r²SCAN run on Ga6Al2N5Sb3 (R3m) finished: D_calc = 5.513 g/cc, mean nearest-neighbour (NN) spacing = 2.073 angstrom, cell parameter a = 3.165 angstrom, c-axis lattice parameter = 94.54 angstrom, avg. NN distance at the N site (4 neighbors) = 1.946 angstrom